Computed values

r²SCAN+rVV10 predicts that Nb₃Mo₂In₂B₅ (Cmcm) has a shear modulus of 98 GPa and a Young's modulus of 247 GPa.